Relaxed structures from a DFT study of these cases:
- AlCl3 adsorbed on a full inhibitor layer of butanethiol (bound by BuSH → C4H9S* + ½ H2; 6.1 per nm²) on bare W(110)
- the reaction AlCl3 → AlCl2* + Cl* at a full inhibitor layer of butanethiol (bound by BuSH → C4H9S* + ½ H2; 6.1 per nm²) on bare W(110)
- the reaction [C4H9S]* + AlCl3 → Cl* + [C4H9S]AlCl2* at a full inhibitor layer of butanethiol (bound by BuSH → C4H9S* + ½ H2; 6.1 per nm²) on bare W(110)
- AlCl3 adsorbed on a full inhibitor layer of butanethiol (bound by BuSH → C4H9S* + ½ H2; 6.1 per nm²), less one molecule per cell, on bare W(110)
- the reaction [C4H9S]* + AlCl3 → Cl* + [C4H9S]AlCl2* at a full inhibitor layer of butanethiol (bound by BuSH → C4H9S* + ½ H2; 6.1 per nm²), less one molecule per cell, on bare W(110)
- the reaction AlCl3 → AlCl2* + Cl* at a full inhibitor layer of butanethiol (bound by BuSH → C4H9S* + ½ H2; 6.1 per nm²), less one molecule per cell, on bare W(110)
- the reaction AlCl3 → AlCl3* (between the inhibitors) at a full inhibitor layer of butanethiol (bound by BuSH → C4H9S* + ½ H2; 6.1 per nm²), less one molecule per cell, on bare W(110)

They can include metastable forms and reference structures, such as a clean host or a free molecule. Learned potentials proposed many of the starting structures, and made any amorphous part.

A slab (C32H72S8W84), relaxed in r2SCAN+rVV10 with the first 42 atoms held:
196
Lattice="12.9382 0 0 -5.9863 11.47 0 0 0 27.5" pbc="T T F"
W 3.862 0.273 6
W 11.586 0.819 6
W 6.373 1.365 6
W 1.159 1.912 6
W 8.883 2.458 6
W 3.669 3.004 6
W -1.545 3.55 6
W 6.179 4.096 6
W 0.965 4.643 6
W 8.69 5.189 6
W 3.476 5.735 6
W -1.738 6.281 6
W 5.986 6.827 6
W 0.772 7.374 6
W 8.497 7.92 6
W 3.283 8.466 6
W -1.931 9.012 6
W 5.793 9.558 6
W 0.579 10.104 6
W -4.635 10.651 6
W 3.09 11.197 6
W 0 0 8.235
W 7.724 0.546 8.235
W 2.51 1.092 8.235
W 10.235 1.639 8.235
W 5.021 2.185 8.235
W -0.193 2.731 8.235
W 7.531 3.277 8.235
W 2.317 3.823 8.235
W 10.042 4.37 8.235
W 4.828 4.916 8.235
W -0.386 5.462 8.235
W 7.338 6.008 8.235
W 2.124 6.554 8.235
W -3.09 7.101 8.235
W 4.635 7.647 8.235
W -0.579 8.193 8.235
W 7.145 8.739 8.235
W 1.931 9.285 8.235
W -3.283 9.832 8.235
W 4.441 10.378 8.235
W -0.772 10.924 8.235
W 3.111 11.196 10.444
W 3.873 0.28 10.479
W 11.586 0.817 10.467
W 6.379 1.365 10.47
W 1.152 1.891 10.492
W 8.865 2.47 10.462
W 3.68 3 10.473
W -1.539 3.543 10.461
W 6.168 4.086 10.492
W 0.959 4.631 10.48
W 8.688 5.188 10.468
W 3.471 5.737 10.486
W -1.747 6.282 10.469
W 5.978 6.82 10.476
W 0.768 7.367 10.47
W 8.489 7.917 10.465
W 3.266 8.463 10.454
W -1.925 9 10.462
W 5.794 9.562 10.492
W 0.583 10.104 10.473
W -4.631 10.641 10.467
W 7.763 0.56 12.63
W 2.511 1.108 12.631
W 10.201 1.607 12.609
W 2.254 3.759 12.641
W -0.432 5.403 12.629
W 7.337 6.025 12.65
W 2.134 6.582 12.647
W 7.127 8.742 12.638
W 1.919 9.246 12.615
W -3.29 9.816 12.633
W 4.41 10.343 12.612
W -0.223 2.711 12.651
W 7.58 3.314 12.698
W 10.06 4.397 12.669
W 4.836 4.912 12.684
W -3.068 7.119 12.683
W 4.594 7.622 12.691
W -0.557 8.238 12.691
W -0.777 10.892 12.65
W 5.009 2.21 12.758
W 6.954 11.426 12.775
S 1.234 5.122 14.433
S 6.247 0.644 14.484
S 11.662 1.237 14.486
S 6.223 7.286 14.485
S -4.206 11.038 14.519
S 4.327 3.609 14.693
S -1.658 7.317 14.705
S 8.951 3.696 14.754
H 8.944 6.04 15.391
H -1.795 9.57 15.622
H 2.299 1.642 15.736
H -1.068 3.3 15.716
H 6.51 3.492 15.714
H 6.339 9.355 15.738
H 3.589 0.442 15.845
H 0.804 10.188 15.753
C 2.509 0.586 15.926
C 8.697 5.118 15.922
H 2.951 6.002 15.856
H 8.626 0.465 15.979
H 0.298 2.206 16.047
C -0.788 2.272 15.963
C 1.867 5.945 15.986
H 1.45 6.954 15.967
C 6.697 8.346 15.964
H 7.79 8.356 15.986
C -1.974 8.576 16.04
C 5.546 3.856 16.067
C 0.631 11.219 16.075
H 5.597 4.938 16.219
H 7.643 5.144 16.19
H -3.033 8.494 16.302
C 7.827 0.388 16.727
H -0.26 11.262 16.707
H -2.318 5.02 16.866
H 3.82 9.913 16.857
H 7.577 1.414 17.018
H -0.037 8.446 16.951
H 10.354 1.897 17.057
H 5.113 2.061 17.15
H 1.785 4.119 17.107
H 5.004 7.728 17.129
H 2.293 9.071 17.057
C 1.94 0.081 17.237
H 0.847 0.168 17.223
C 11.431 1.753 17.194
C 9.564 4.932 17.152
C 1.468 5.164 17.22
C 6.094 7.782 17.234
C -1.082 8.265 17.229
H 11.589 0.671 17.289
C 5.104 3.143 17.326
H 0.375 5.15 17.308
H -3.83 10.481 17.336
H 6.446 6.755 17.38
H -1.149 7.196 17.462
H 4.066 3.406 17.564
H 9.428 3.919 17.552
C 2.993 9.747 17.555
H -3.582 6.957 17.85
C 2.346 11.073 17.937
H 7.046 3.315 18.246
C 9.236 5.943 18.247
H -1.399 10.14 18.245
H 2.272 1.894 18.348
H 6.061 9.63 18.339
C 2.494 0.824 18.448
H -1.17 3.531 18.356
H 3.176 5.759 18.383
H 3.386 9.228 18.432
H 9.067 0.217 18.467
H 3.586 0.748 18.455
C -1.038 2.451 18.466
C 5.996 3.481 18.518
C 2.083 5.752 18.486
H 8.179 5.845 18.516
C 6.454 8.614 18.461
H 7.545 8.714 18.521
C -1.42 9.07 18.479
H 0.038 2.289 18.591
H 1.779 6.801 18.582
H 1.523 10.907 18.642
H 5.904 4.552 18.737
H -2.451 8.848 18.782
H -1.78 5.831 19.246
H 0.563 8.998 19.351
C -2.844 5.762 19.491
H 5.792 1.596 19.569
H 10.085 2.177 19.619
C -0.469 8.777 19.633
C 11.155 1.966 19.702
H 2.003 3.936 19.67
C 1.685 4.98 19.738
H 4.838 7.877 19.709
C 5.924 7.998 19.75
C 1.932 0.291 19.758
H 0.841 0.36 19.775
H 11.267 0.886 19.831
C 5.649 2.665 19.756
H 9.926 4.781 19.942
H 0.599 4.982 19.869
H 6.357 7.008 19.914
H -0.512 7.724 19.918
H -3.79 10.709 19.893
H 4.604 2.813 20.04
H -3.06 6.521 20.247
H -0.71 9.373 20.516
H 2.316 0.845 20.616
H 11.523 2.452 20.608
H 6.271 2.94 20.61
H 2.133 5.409 20.636
H 6.161 8.615 20.619

A slab (AlC32Cl3H72S8W84), relaxed in r2SCAN+rVV10 with the first 42 atoms held:
200
Lattice="12.9382 0 0 -5.9863 11.47 0 0 0 30" pbc="T T F"
W 3.862 0.273 6
W 11.586 0.819 6
W 6.373 1.365 6
W 1.159 1.912 6
W 8.883 2.458 6
W 3.669 3.004 6
W -1.545 3.55 6
W 6.179 4.096 6
W 0.965 4.643 6
W 8.69 5.189 6
W 3.476 5.735 6
W -1.738 6.281 6
W 5.986 6.827 6
W 0.772 7.374 6
W 8.497 7.92 6
W 3.283 8.466 6
W -1.931 9.012 6
W 5.793 9.558 6
W 0.579 10.104 6
W -4.635 10.651 6
W 3.09 11.197 6
W 0 0 8.235
W 7.724 0.546 8.235
W 2.51 1.092 8.235
W 10.235 1.639 8.235
W 5.021 2.185 8.235
W -0.193 2.731 8.235
W 7.531 3.277 8.235
W 2.317 3.823 8.235
W 10.042 4.37 8.235
W 4.828 4.916 8.235
W -0.386 5.462 8.235
W 7.338 6.008 8.235
W 2.124 6.554 8.235
W -3.09 7.101 8.235
W 4.635 7.647 8.235
W -0.579 8.193 8.235
W 7.145 8.739 8.235
W 1.931 9.285 8.235
W -3.283 9.832 8.235
W 4.441 10.378 8.235
W -0.772 10.924 8.235
W 6.383 1.366 10.45
W 3.663 2.999 10.433
W -1.772 6.3 10.431
W 8.477 7.925 10.446
W 3.123 11.173 10.431
W 3.873 0.284 10.484
W 11.599 0.824 10.496
W 1.158 1.91 10.517
W 8.875 2.473 10.465
W -1.539 3.55 10.468
W 6.169 4.076 10.491
W 0.951 4.65 10.465
W 8.674 5.173 10.475
W 3.461 5.724 10.505
W 5.984 6.808 10.47
W 0.765 7.375 10.484
W 3.281 8.449 10.469
W -1.919 9.013 10.472
W 5.793 9.56 10.494
W 0.568 10.104 10.47
W -4.633 10.645 10.465
W 7.846 0.553 12.542
W 2.533 1.067 12.649
W 10.258 1.616 12.607
W 4.847 4.87 12.644
W -0.467 5.478 12.561
W 7.315 5.996 12.642
W 7.14 8.756 12.625
W -3.31 9.817 12.624
W 4.989 2.169 12.723
W -0.155 2.811 12.711
W 2.397 3.733 12.719
W 10.025 4.4 12.666
W 2.134 6.528 12.713
W -3.103 7.115 12.651
W 4.627 7.587 12.707
W -0.64 8.18 12.728
W 1.877 9.284 12.654
W 4.392 10.312 12.714
W -0.732 10.93 12.668
W 7.571 3.265 12.785
W 6.95 11.44 12.788
S 6.592 1.408 14.34
S 11.813 1.438 14.43
S 0.948 4.837 14.352
S 6.334 7.322 14.47
S -4.248 10.985 14.529
S 4.003 3.46 14.601
Cl 0.268 9.576 14.597
S -1.81 7.103 14.708
S 9.075 3.631 14.784
Al 3.255 8.464 14.757
Cl 4.349 10.382 15.324
H 2.208 1.635 15.691
H -2.13 9.321 15.701
H 6.651 9.382 15.711
H 3.55 0.482 15.774
H 5.841 4.538 15.788
H 4.414 5.588 15.762
H 7.974 5.581 15.765
C 2.469 0.592 15.892
C 4.76 4.568 15.946
C 6.933 8.35 15.912
H 8.017 8.26 15.85
H -1.245 3.153 16.016
H 9.721 5.558 16.024
H 0.82 6.506 15.965
C -0.876 2.13 16.12
C 8.814 4.95 16.062
C 1.214 5.497 16.073
H 2.296 5.561 16.149
C -2.182 8.3 16.086
C 6.451 1.459 16.187
H 0.205 2.152 16.255
H 5.399 1.262 16.4
H 6.686 2.492 16.448
H -3.216 8.094 16.368
H 8.395 0.605 16.472
H 1.105 10.924 16.617
C 7.381 0.479 16.861
Cl 2.705 8.116 16.855
H -0.23 8.24 17.013
H 10.282 1.415 17.079
C 1.975 0.098 17.236
C 11.364 1.395 17.243
H -0.481 4.793 17.189
C 6.361 7.842 17.214
H 5.269 7.851 17.162
H 0.882 0.154 17.272
H 11.653 0.34 17.253
H 0.941 3.762 17.326
H 3.236 3.964 17.332
C 4.328 4.029 17.298
C 0.611 4.803 17.269
C -1.277 8.062 17.28
H -3.761 10.508 17.343
H 4.688 3.004 17.418
C 8.648 4.341 17.445
H 6.658 6.8 17.366
H 9.288 3.454 17.534
H 7.621 3.983 17.586
H -1.351 7.007 17.57
H 6.5 9.727 18.231
H -1.462 9.986 18.226
H 3.66 0.857 18.345
H 2.288 1.942 18.307
C 7.37 0.649 18.379
C 2.564 0.884 18.403
H 5.899 5.001 18.407
H 4.384 5.873 18.412
H 8.427 6.242 18.449
C 6.799 8.688 18.406
C 4.814 4.869 18.475
C 1.03 5.535 18.548
H -2.883 5.603 18.459
H 0.736 6.583 18.472
H 7.894 8.694 18.474
C -1.656 8.934 18.473
H 7.803 1.622 18.643
C 11.717 2.044 18.579
H -1.527 3.096 18.56
C 9.002 5.316 18.565
H 2.121 5.545 18.61
H -2.737 8.855 18.643
H 6.334 0.668 18.741
H -0.131 2.053 18.688
H 3.158 10.905 18.668
H 1.654 10.032 18.865
C 2.142 10.988 19.062
H 0.161 8.599 19.616
H 10.001 1.406 19.738
H 5.106 8.205 19.664
C 6.198 8.191 19.714
C 2.108 0.347 19.753
H 11.362 0.293 19.812
H 1.017 0.361 19.833
C 11.09 1.352 19.778
C 4.467 4.219 19.809
H -0.649 4.938 19.792
C 0.445 4.925 19.813
C -0.922 8.553 19.751
H 4.95 3.242 19.902
H 0.756 3.884 19.938
H 3.389 4.064 19.904
C 8.765 4.727 19.949
H 6.507 7.162 19.922
H -3.554 10.783 19.89
H 9.358 3.82 20.094
H 7.714 4.457 20.085
H -1.173 7.532 20.05
H 2.201 11.131 20.143
H 2.512 0.938 20.577
H 6.507 8.81 20.559
H -1.183 9.218 20.577
H 11.415 1.813 20.713
H 4.79 4.836 20.65
H 9.032 5.432 20.739
H 0.766 5.479 20.697

A slab (AlC32Cl3H72S8W84), relaxed in r2SCAN+rVV10 with the first 42 atoms held:
200
Lattice="12.9382 0 0 -5.9863 11.47 0 0 0 30" pbc="T T F"
W 3.862 0.273 6
W 11.586 0.819 6
W 6.373 1.365 6
W 1.159 1.912 6
W 8.883 2.458 6
W 3.669 3.004 6
W -1.545 3.55 6
W 6.179 4.096 6
W 0.965 4.643 6
W 8.69 5.189 6
W 3.476 5.735 6
W -1.738 6.281 6
W 5.986 6.827 6
W 0.772 7.374 6
W 8.497 7.92 6
W 3.283 8.466 6
W -1.931 9.012 6
W 5.793 9.558 6
W 0.579 10.104 6
W -4.635 10.651 6
W 3.09 11.197 6
W 0 0 8.235
W 7.724 0.546 8.235
W 2.51 1.092 8.235
W 10.235 1.639 8.235
W 5.021 2.185 8.235
W -0.193 2.731 8.235
W 7.531 3.277 8.235
W 2.317 3.823 8.235
W 10.042 4.37 8.235
W 4.828 4.916 8.235
W -0.386 5.462 8.235
W 7.338 6.008 8.235
W 2.124 6.554 8.235
W -3.09 7.101 8.235
W 4.635 7.647 8.235
W -0.579 8.193 8.235
W 7.145 8.739 8.235
W 1.931 9.285 8.235
W -3.283 9.832 8.235
W 4.441 10.378 8.235
W -0.772 10.924 8.235
W 11.581 0.822 10.447
W 8.852 2.476 10.423
W 3.87 0.268 10.467
W 6.374 1.362 10.454
W 1.158 1.9 10.512
W 3.667 3 10.476
W -1.538 3.552 10.47
W 6.166 4.1 10.463
W 0.957 4.633 10.498
W 8.696 5.193 10.46
W 3.464 5.727 10.504
W -1.742 6.294 10.46
W 5.98 6.823 10.47
W 0.776 7.364 10.471
W 8.492 7.919 10.456
W 3.278 8.464 10.477
W -1.922 9.003 10.469
W 5.79 9.561 10.507
W 0.569 10.1 10.484
W -4.617 10.632 10.453
W 3.099 11.189 10.458
W 10.159 1.653 12.542
W 7.721 0.586 12.628
W 2.547 1.06 12.64
W 5.03 2.178 12.627
W 4.83 4.922 12.643
W -0.387 5.429 12.626
W 7.348 5.995 12.623
W 7.176 8.691 12.641
W 1.971 9.243 12.628
W -3.264 9.799 12.625
W -0.259 2.643 12.737
W 7.553 3.282 12.665
W 10.021 4.399 12.656
W 2.137 6.541 12.742
W -3.05 7.096 12.69
W 4.624 7.617 12.713
W -0.583 8.19 12.736
W 4.487 10.462 12.685
W -0.75 10.926 12.689
W -5.895 11.374 12.718
W 2.288 3.77 12.772
S 11.495 0.882 14.329
S 4.073 3.464 14.474
S 0.418 4.136 14.482
S 6.279 7.196 14.486
S -4.237 11.082 14.515
Cl 3.604 9.246 14.587
S 8.925 3.528 14.705
S 0.713 11.406 14.738
S -1.802 7.238 14.786
Al 0.508 9.079 14.923
Cl 2.312 6.533 15.157
H 1.429 1.649 15.744
H 6.06 2.048 15.661
H 3.121 1.142 15.822
H 8.939 5.706 15.776
H -3.455 8.721 15.762
H 6.465 9.256 15.777
C 2.09 0.799 15.929
H 7.353 4.939 15.872
H 4.394 5.378 15.898
C 8.422 4.769 15.993
C 6.642 8.207 16.031
C 6.529 1.172 16.111
H -1.284 4.028 16.105
C 4.562 4.315 16.062
C -2.466 8.412 16.096
H -1.846 9.313 16.131
C 11.336 1.029 16.176
C -0.199 4.003 16.243
H 5.629 4.118 16.174
H 7.707 8.061 16.218
H 9.406 0.098 16.287
H 7.568 1.43 16.334
H 10.988 2.054 16.305
H 12.346 0.923 16.574
H 0.102 3.019 16.601
H 4.745 10.5 16.706
C 10.369 0.056 16.808
H -0.015 6.071 16.765
H 2.699 3.711 16.934
H 4.732 7.855 16.969
Cl 0.768 8.743 17.044
C 1.836 0.092 17.246
H 4.73 0.658 17.184
C 3.753 3.779 17.223
C 0.271 5.1 17.17
H 1.36 5.115 17.223
C 5.797 7.713 17.189
H -5.052 10.939 17.165
C 5.815 0.652 17.342
H 5.947 6.634 17.3
H 4.073 2.758 17.447
H 8.519 3.143 17.393
C 8.755 4.213 17.368
H -3.206 6.872 17.395
C -2.487 7.696 17.436
H -3.328 10.87 17.429
H 9.834 4.288 17.545
H 0.102 11.079 17.515
H -1.51 7.244 17.614
H 0.874 1.741 18.249
C 10.179 0.388 18.287
H 3.427 5.632 18.251
C 1.691 1.033 18.436
H 9.804 1.414 18.381
H 6.924 4.713 18.351
H 8.121 5.982 18.434
H -3.77 9.125 18.404
H 5.935 9.474 18.425
H 2.594 1.639 18.532
H 5.874 2.497 18.488
C 3.895 4.663 18.459
C 7.993 4.896 18.498
C 6.162 8.404 18.501
H 2.27 10.873 18.47
C 6.171 1.448 18.596
C -0.291 4.927 18.581
H 4.954 4.877 18.629
H -1.383 5.01 18.558
C -2.824 8.617 18.605
H 7.261 1.456 18.704
H 7.244 8.335 18.655
H -2.058 9.401 18.663
H 11.154 0.376 18.791
H -0.072 3.915 18.946
H 3.627 9.864 18.922
C 3.241 10.884 18.968
H 0.033 6.973 19.222
C 0.281 5.961 19.544
H 2.255 3.788 19.585
H 1.369 5.898 19.583
H 4.362 7.783 19.551
C 1.434 0.287 19.739
C 3.309 4.041 19.718
C 5.444 7.799 19.701
H -5.454 11.142 19.671
H 4.455 0.803 19.758
C 5.544 0.843 19.845
C 8.416 4.398 19.872
H 5.767 6.767 19.862
H -3.735 7.16 19.932
C -2.925 7.894 19.941
H 3.838 3.123 19.982
H 8.264 3.319 19.958
H -3.721 11.091 19.979
H 3.086 11.141 20.018
H -0.089 11.288 19.992
H 9.476 4.598 20.051
H -2.002 7.362 20.177
H 1.307 0.979 20.575
H 3.382 4.723 20.568
H -0.101 5.819 20.558
H 5.65 8.36 20.614
H 5.788 1.416 20.741
H 7.848 4.88 20.67
H -3.126 8.594 20.755

A slab (C28ClH63S7W84), relaxed in r2SCAN+rVV10 with the first 42 atoms held:
183
Lattice="12.9382 0 0 -5.9863 11.47 0 0 0 30" pbc="T T F"
W 3.862 0.273 6
W 11.586 0.819 6
W 6.373 1.365 6
W 1.159 1.912 6
W 8.883 2.458 6
W 3.669 3.004 6
W -1.545 3.55 6
W 6.179 4.096 6
W 0.965 4.643 6
W 8.69 5.189 6
W 3.476 5.735 6
W -1.738 6.281 6
W 5.986 6.827 6
W 0.772 7.374 6
W 8.497 7.92 6
W 3.283 8.466 6
W -1.931 9.012 6
W 5.793 9.558 6
W 0.579 10.104 6
W -4.635 10.651 6
W 3.09 11.197 6
W 0 0 8.235
W 7.724 0.546 8.235
W 2.51 1.092 8.235
W 10.235 1.639 8.235
W 5.021 2.185 8.235
W -0.193 2.731 8.235
W 7.531 3.277 8.235
W 2.317 3.823 8.235
W 10.042 4.37 8.235
W 4.828 4.916 8.235
W -0.386 5.462 8.235
W 7.338 6.008 8.235
W 2.124 6.554 8.235
W -3.09 7.101 8.235
W 4.635 7.647 8.235
W -0.579 8.193 8.235
W 7.145 8.739 8.235
W 1.931 9.285 8.235
W -3.283 9.832 8.235
W 4.441 10.378 8.235
W -0.772 10.924 8.235
W 8.869 2.474 10.447
W 3.69 2.986 10.445
W -1.765 6.297 10.436
W 3.878 0.269 10.466
W 11.591 0.832 10.482
W 6.396 1.359 10.454
W 1.161 1.9 10.516
W -1.535 3.547 10.475
W 6.177 4.09 10.478
W 0.96 4.628 10.475
W 8.688 5.188 10.458
W 3.47 5.732 10.499
W 5.972 6.819 10.484
W 0.781 7.371 10.479
W 8.479 7.923 10.465
W 3.266 8.457 10.489
W -1.928 8.999 10.455
W 5.784 9.559 10.511
W 0.568 10.089 10.463
W -4.63 10.638 10.463
W 3.089 11.191 10.474
W 7.731 0.551 12.593
W 2.542 1.064 12.639
W 10.207 1.612 12.602
W 10.028 4.401 12.648
W -0.47 5.478 12.576
W 7.335 6.01 12.634
W 7.135 8.72 12.639
W -3.281 9.818 12.623
W -0.749 10.919 12.6
W 5.044 2.14 12.661
W 7.561 3.284 12.695
W 2.385 3.732 12.694
W 4.827 4.896 12.665
W 2.101 6.507 12.653
W -3.079 7.115 12.669
W -0.558 8.224 12.692
W 1.883 9.243 12.674
W 4.437 10.396 12.653
W -0.179 2.784 12.761
W 4.576 7.58 12.755
W 6.954 11.413 12.771
S 0.792 4.496 14.333
S 11.749 1.349 14.405
S 6.282 7.198 14.509
S -4.235 11.036 14.515
S 4.21 3.412 14.557
Cl 3.512 9.211 14.641
S 8.92 3.652 14.749
S -1.68 7.361 14.71
H 8.873 5.997 15.389
H -1.873 9.671 15.432
H 6.573 9.373 15.599
H 6.228 3.878 15.702
H 1.934 1.645 15.757
C 2.331 0.643 15.941
H 3.42 0.686 15.859
C 8.679 5.068 15.93
H 7.946 8.282 15.886
C 6.856 8.357 15.885
C 5.198 4.05 16.013
C -1.922 8.714 15.958
H 5.017 5.125 16.093
C 11.611 1.6 16.223
C 0.883 4.57 16.177
H 2.765 5.593 16.214
H 1.369 6.657 16.152
H 9.727 0.605 16.322
H 11.192 2.605 16.32
H 7.639 5.07 16.26
H -2.927 8.592 16.372
H 1.287 3.609 16.506
H -0.151 4.675 16.513
H -0.315 1.58 16.631
C 1.751 5.734 16.606
H 0.122 8.801 16.59
H 5.114 11.019 16.597
H -2.285 4.957 16.743
C 10.702 0.546 16.819
C -0.861 8.604 17.036
H 4.995 2.224 17.108
C 9.62 4.91 17.108
H 5.145 8.03 17.131
C 1.858 0.039 17.247
C 6.233 7.924 17.198
H -5.214 11.363 17.214
C 4.85 3.298 17.277
H 6.435 6.858 17.361
H -0.832 7.575 17.415
H -3.699 10.509 17.356
H 3.788 3.436 17.516
H 9.486 3.92 17.562
H -3.395 6.971 17.709
H -1.125 10.589 17.828
C 1.787 5.878 18.125
H 2.572 7.895 18.074
H 6.762 3.605 18.213
C 9.412 5.986 18.169
C -1.103 9.558 18.202
C 10.53 0.707 18.325
H 3.796 6.647 18.306
H 6.492 9.779 18.26
H 1.776 1.881 18.365
C 6.759 8.724 18.387
H 7.854 8.686 18.388
H 2.578 11.285 18.432
C 2.223 0.884 18.464
H 3.307 1.039 18.482
H 10.174 1.719 18.546
C 5.704 3.743 18.462
H 8.375 5.949 18.523
H 0.782 6.123 18.486
H 5.564 4.819 18.624
H 2.05 4.915 18.579
C 2.778 6.942 18.569
H -2.098 9.362 18.621
H 3.895 10.134 18.652
H 11.504 0.609 18.819
H 0.945 9.626 18.906
C 3.565 11.151 18.882
H -1.534 5.873 19.013
C -2.574 5.837 19.348
C -0.054 9.422 19.296
H 5.549 1.91 19.61
H 2.742 7.106 19.648
C 5.368 2.981 19.738
C 6.226 8.216 19.719
H -0.047 8.406 19.703
H 0.691 0.101 19.789
C 1.774 0.242 19.77
H 5.136 8.275 19.757
H 10.216 4.88 19.854
H 6.506 7.171 19.879
H -3.752 10.729 19.897
H 4.316 3.11 20.003
H 3.457 11.234 19.965
H -2.714 6.631 20.085
H -0.238 10.111 20.122
H 2.048 0.853 20.632
H 5.971 3.323 20.581
H 6.622 8.799 20.554

A molecule (AlC4Cl2H9S), relaxed in r2SCAN+rVV10:
17
AlC4Cl2H9S
C -1.531 -0.611 1.797
C -0.672 -0.041 0.677
C -0.356 -1.076 -0.394
C 0.472 -0.551 -1.557
S 2.218 -0.172 -1.086
H -1.745 0.14 2.558
H -2.485 -0.975 1.411
H -1.03 -1.449 2.285
H 0.266 0.339 1.098
H -1.176 0.814 0.215
H 0.151 -1.934 0.057
H -1.297 -1.454 -0.811
H 0.017 0.336 -1.997
H 0.564 -1.303 -2.34
Al 2.187 1.945 -0.74
Cl 3.877 2.86 0.05
Cl 0.54 3.131 -1.222
